Calculations on MgAlSi (Pnma) (r2SCAN structure, axes b < a < c) with HSE06 + Boltzmann transport with a constant mean free path (remark: not checked against measurements) yield a three-axis average of the transverse orbital MR at a field-mean free path product of 100 T nm of 2.8 %, a three-axis average of the transverse orbital MR at a field-mean free path product of 1000 T nm of 58 %, an ordinary (orbital) longitudinal magnetoresistance averaged over three axes at a field–mean-free-path product of 100 T nm of 1.5 % and an ordinary (orbital) longitudinal magnetoresistance averaged over three axes at a field–mean-free-path product of 1000 T nm of 28 %.
Calculations on L12 LaPb3 (Pm-3m) (r2SCAN structure) with PBEsol + Boltzmann transport with a constant mean free path (remark: not checked against measurements) yield a three-axis average of the transverse orbital MR at a field-mean free path product of 100 T nm of 2.9 %, a three-axis average of the transverse orbital MR at a field-mean free path product of 1000 T nm of 53 %, an ordinary (orbital) longitudinal magnetoresistance averaged over three axes at a field–mean-free-path product of 100 T nm of 2.1 % and an ordinary (orbital) longitudinal magnetoresistance averaged over three axes at a field–mean-free-path product of 1000 T nm of 37 %.
With r2SCAN with spin–orbit coupling + Boltzmann transport with a constant mean free path, we obtain for Fe4LaP12 (#204) (at the r2SCAN equilibrium geometry) (remark: not checked against measurements) a three-axis average of the transverse orbital MR at a field-mean free path product of 100 T nm of 0.81 %, a three-axis average of the transverse orbital MR at a field-mean free path product of 1000 T nm of 29 %, an ordinary (orbital) longitudinal magnetoresistance averaged over three axes at a field–mean-free-path product of 100 T nm of 0.50 % and an ordinary (orbital) longitudinal magnetoresistance averaged over three axes at a field–mean-free-path product of 1000 T nm of 13 %.
Calculations on LaZn2Al2 (I4/mmm) (r2SCAN structure) with r2SCAN with spin–orbit coupling + Boltzmann transport with a constant mean free path (remark: not checked against measurements) yield a three-axis average of the transverse orbital MR at a field-mean free path product of 100 T nm of 1.6 %, a three-axis average of the transverse orbital MR at a field-mean free path product of 1000 T nm of 41 %, an ordinary (orbital) longitudinal magnetoresistance averaged over three axes at a field–mean-free-path product of 100 T nm of 0.95 % and an ordinary (orbital) longitudinal magnetoresistance averaged over three axes at a field–mean-free-path product of 1000 T nm of 26 %.
With r2SCAN + Boltzmann transport with a constant mean free path, we obtain for CaSn3 (#221) (at the r2SCAN equilibrium geometry) (remark: not checked against measurements; the lattice has imaginary phonons at 295 K in one or more functionals) a three-axis average of the transverse orbital MR at a field-mean free path product of 100 T nm of 7.3 %, a three-axis average of the transverse orbital MR at a field-mean free path product of 1000 T nm of 130 %, an ordinary (orbital) longitudinal magnetoresistance averaged over three axes at a field–mean-free-path product of 100 T nm of 2.4 % and an ordinary (orbital) longitudinal magnetoresistance averaged over three axes at a field–mean-free-path product of 1000 T nm of 26 %.
Calculations on tetragonal yttrium dicarbide (at the r2SCAN equilibrium geometry) with r2SCAN + Boltzmann transport with a constant mean free path (remark: not checked against measurements) yield a three-axis average of the transverse orbital MR at a field-mean free path product of 100 T nm of 0.89 %, a three-axis average of the transverse orbital MR at a field-mean free path product of 1000 T nm of 15 %, an ordinary (orbital) longitudinal magnetoresistance averaged over three axes at a field–mean-free-path product of 100 T nm of 0.16 % and an ordinary (orbital) longitudinal magnetoresistance averaged over three axes at a field–mean-free-path product of 1000 T nm of 3.5 %.
With r2SCAN + Boltzmann transport with a constant mean free path, we obtain for L10 titanium aluminide (at the r2SCAN equilibrium geometry) (remark: not checked against measurements) a three-axis average of the transverse orbital MR at a field-mean free path product of 100 T nm of 0.65 %, a three-axis average of the transverse orbital MR at a field-mean free path product of 1000 T nm of 20 %, an ordinary (orbital) longitudinal magnetoresistance averaged over three axes at a field–mean-free-path product of 100 T nm of 0.35 % and an ordinary (orbital) longitudinal magnetoresistance averaged over three axes at a field–mean-free-path product of 1000 T nm of 11 %.
Calculations on PtSnY (#62) (relaxed using the r2SCAN functional, b the shortest axis and c the longest) with PBEsol + Boltzmann transport with a constant mean free path (remark: not checked against measurements) yield a three-axis average of the transverse orbital MR at a field-mean free path product of 100 T nm of 2.4 %, a three-axis average of the transverse orbital MR at a field-mean free path product of 1000 T nm of 53 %, an ordinary (orbital) longitudinal magnetoresistance averaged over three axes at a field–mean-free-path product of 100 T nm of 1.4 % and an ordinary (orbital) longitudinal magnetoresistance averaged over three axes at a field–mean-free-path product of 1000 T nm of 26 %.